Calculated properties

With PET-MAD-S 1.6 (machine-learned potential), we obtain for Cs<sub>2</sub>KIrF<sub>6</sub> (space group Fm-3m, #225) a longitudinal speed of sound in a polycrystal of 3.459 km/s, a transverse speed of sound in a polycrystal of 1.939 km/s and an elastic Debye temperature of 241.4 K.
Calculations on BeZn<sub>3</sub>Se<sub>4</sub> (space group P-43m, #215) with hybrid DFT (HSE06) yield a longitudinal speed of sound in a polycrystal of 4.715 km/s, a transverse speed of sound in a polycrystal of 2.603 km/s and an elastic Debye temperature of 310.6 K.
Calculations on Pt<sub>4</sub>NiCo<sub>5</sub> (space group Cmmm, #65) with DFT (r2SCAN) yield a longitudinal speed of sound in a polycrystal of 4.850 km/s, a transverse speed of sound in a polycrystal of 2.489 km/s and an elastic Debye temperature of 354.3 K.
With PET-OMat-S (machine-learned potential), we obtain for TiRuCoGe (space group F-43m, #216) a longitudinal speed of sound in a polycrystal of 5.346 km/s, a transverse speed of sound in a polycrystal of 2.102 km/s and an elastic Debye temperature of 298.3 K.
Calculations on V4CoRu3 (space group Im-3m) with HSEsol yield a longitudinal speed of sound in a polycrystal of 6.716 km/s, a transverse speed of sound in a polycrystal of 3.701 km/s and an elastic Debye temperature of 525.6 K.
With DFT (r2SCAN), we obtain for Ca<sub>6</sub>La<sub>3</sub>AlGa<sub>2</sub>N<sub>3</sub> (space group C2/m, #12) a longitudinal speed of sound in a polycrystal of 5.180 km/s, a transverse speed of sound in a polycrystal of 3.035 km/s and an elastic Debye temperature of 347.1 K.
With DFT (PBEsol), we obtain for ordered Mg<sub>0.5</sub>Hg<sub>0.25</sub>Zn<sub>0.25</sub>Se<sub>0.5</sub>S<sub>0.5</sub> (space group C2, #5) a longitudinal speed of sound in a polycrystal of 4.211 km/s, a transverse speed of sound in a polycrystal of 2.010 km/s and an elastic Debye temperature of 233.4 K.
With DFT (PBEsol), we obtain for RhCu<sub>6</sub>Ag<sub>2</sub> (space group Imm2, #44) a longitudinal speed of sound in a polycrystal of 4.795 km/s, a transverse speed of sound in a polycrystal of 2.241 km/s and an elastic Debye temperature of 321.0 K.
With DFT (PBEsol), we obtain for CoCu<sub>7</sub> (space group P2<sub>1</sub>/m, #11) a longitudinal speed of sound in a polycrystal of 5.245 km/s, a transverse speed of sound in a polycrystal of 2.563 km/s and an elastic Debye temperature of 383.1 K.
With hybrid DFT (HSE06), we obtain for half-Heusler ZrNiGe a longitudinal speed of sound in a polycrystal of 6.071 km/s, a transverse speed of sound in a polycrystal of 3.501 km/s and an elastic Debye temperature of 453.4 K.
Calculations on NbVAu (space group Cmmm, #65) with DFT (PBEsol) yield a longitudinal speed of sound in a polycrystal of 4.846 km/s, a transverse speed of sound in a polycrystal of 2.295 km/s and an elastic Debye temperature of 306.7 K.
With PET-OMAD-S (machine-learned potential), we obtain for LiScPdSn (space group F-43m) a longitudinal speed of sound in a polycrystal of 4.714 km/s, a transverse speed of sound in a polycrystal of 2.543 km/s and an elastic Debye temperature of 330.2 K.
Calculations on SrFeO2Cl (space group C2/m) with DFT (PBEsol) (remark: not the ground state) yield a longitudinal speed of sound in a polycrystal of 4.777 km/s, a transverse speed of sound in a polycrystal of 2.408 km/s and an elastic Debye temperature of 311.1 K.
Calculations on NaLi3Mn2Br4Cl4 (space group Pm) with DFT (PBEsol) yield a longitudinal speed of sound in a polycrystal of 3.454 km/s, a transverse speed of sound in a polycrystal of 1.986 km/s and an elastic Debye temperature of 233.8 K.
With DFT (PBEsol), we obtain for TaNb<sub>2</sub>Mo<sub>9</sub> (space group Immm, #71) a longitudinal speed of sound in a polycrystal of 6.177 km/s, a transverse speed of sound in a polycrystal of 3.249 km/s and an elastic Debye temperature of 431.1 K.
Calculations on RuPtZnAl (space group F-43m, #216) with PET-MAD-S 1.6 (machine-learned potential) yield a longitudinal speed of sound in a polycrystal of 5.276 km/s, a transverse speed of sound in a polycrystal of 2.948 km/s and an elastic Debye temperature of 409.7 K.
With PET-OMat-S (machine-learned potential), we obtain for ordered In<sub>0.375</sub>Ga<sub>0.375</sub>Al<sub>0.25</sub>P<sub>0.25</sub>As<sub>0.75</sub> (space group C2, #5) a longitudinal speed of sound in a polycrystal of 4.745 km/s, a transverse speed of sound in a polycrystal of 2.708 km/s and an elastic Debye temperature of 306.6 K.
Calculations on Mg<sub>6</sub>NiO<sub>8</sub> (space group Fm-3m, #225) with PBEsol+U yield a longitudinal speed of sound in a polycrystal of 8.821 km/s, a transverse speed of sound in a polycrystal of 5.369 km/s and an elastic Debye temperature of 831.2 K.
With PET-OMat-S (machine-learned potential), we obtain for zinc-blende magnesium selenide (space group F-43m, #216) a longitudinal speed of sound in a polycrystal of 4.557 km/s, a transverse speed of sound in a polycrystal of 2.209 km/s and an elastic Debye temperature of 246.4 K.
With PET-OMAD-S (machine-learned potential), we obtain for Al<sub>6</sub>As<sub>5</sub>N (space group P31m, #157) a longitudinal speed of sound in a polycrystal of 5.968 km/s, a transverse speed of sound in a polycrystal of 3.311 km/s and an elastic Debye temperature of 403.7 K.
With PET-OMat-S (machine-learned potential), we obtain for B<sub>8</sub>P<sub>6</sub>SbAs (space group Amm2, #38) a longitudinal speed of sound in a polycrystal of 9.027 km/s, a transverse speed of sound in a polycrystal of 5.838 km/s and an elastic Debye temperature of 817.1 K.
Calculations on AgGa2AsSeS (space group C2221) with DFT (r2SCAN) yield a longitudinal speed of sound in a polycrystal of 4.399 km/s, a transverse speed of sound in a polycrystal of 2.249 km/s and an elastic Debye temperature of 263.1 K.
Calculations on Mn3CoIr2Si6 (space group C2/m) with DFT (PBEsol) yield a longitudinal speed of sound in a polycrystal of 6.388 km/s, a transverse speed of sound in a polycrystal of 3.187 km/s and an elastic Debye temperature of 473.2 K.
With DFT (PBEsol), we obtain for ordered Mg<sub>0.5</sub>Zn<sub>0.5</sub>SiSbAs (space group C2, #5) a longitudinal speed of sound in a polycrystal of 4.631 km/s, a transverse speed of sound in a polycrystal of 2.517 km/s and an elastic Debye temperature of 285.1 K.
With DFT (PBEsol), we obtain for ordered In<sub>0.6</sub>Al<sub>0.4</sub>P<sub>0.2</sub>As<sub>0.8</sub> (space group Imm2, #44) a longitudinal speed of sound in a polycrystal of 4.730 km/s, a transverse speed of sound in a polycrystal of 2.585 km/s and an elastic Debye temperature of 292.3 K.
Calculations on NbMo3Co3 (space group P-6m2) with DFT (PBEsol) yield a longitudinal speed of sound in a polycrystal of 6.719 km/s, a transverse speed of sound in a polycrystal of 3.641 km/s and an elastic Debye temperature of 511.6 K.
With DFT (PBEsol), we obtain for TiCuNi<sub>4</sub> (space group R3m, #160) a longitudinal speed of sound in a polycrystal of 6.318 km/s, a transverse speed of sound in a polycrystal of 3.390 km/s and an elastic Debye temperature of 499.4 K.
With DFT (PBEsol), we obtain for ordered RbLiZn<sub>0.5</sub>Cd<sub>0.5</sub>Se<sub>2</sub> (space group C222, #21) a longitudinal speed of sound in a polycrystal of 3.212 km/s, a transverse speed of sound in a polycrystal of 1.840 km/s and an elastic Debye temperature of 208.3 K.
With MACE-MPA-0 (machine-learned potential), we obtain for TaWCr<sub>2</sub> (space group Fm-3m, #225) a longitudinal speed of sound in a polycrystal of 5.401 km/s, a transverse speed of sound in a polycrystal of 2.473 km/s and an elastic Debye temperature of 341.1 K.
Calculations on CoCu<sub>3</sub> (space group P-6m2, #187) with DFT (r2SCAN) yield a longitudinal speed of sound in a polycrystal of 5.271 km/s, a transverse speed of sound in a polycrystal of 2.621 km/s and an elastic Debye temperature of 389.9 K.
Calculations on Sc4Pd4SnPb (space group P4/m) with DFT (PBEsol) yield a longitudinal speed of sound in a polycrystal of 4.402 km/s, a transverse speed of sound in a polycrystal of 2.130 km/s and an elastic Debye temperature of 268.4 K.
Calculations on CaYIr (space group F-43m, #216) with DFT (PBEsol) yield a longitudinal speed of sound in a polycrystal of 3.746 km/s, a transverse speed of sound in a polycrystal of 1.724 km/s and an elastic Debye temperature of 196.9 K.